Calculated properties

K2SiP2 [Ibam] / revTPSS / enthalpy of formation: -0.54 eV atom⁻¹